r²SCAN gives KTi2PbO6 (C2/c) a mean distance between the potassium site and the 4 closest atoms of 2.800 Å.